Simulation summary

[r²SCAN] Ge3SSeTe (P3m1): cell volume per atom = 24.1 Å³/atom
[PET-OMat-S (machine-learned potential)] MoReO6 (P4/mbm, tetragonal): cell volume per atom = 13.7 Å³/atom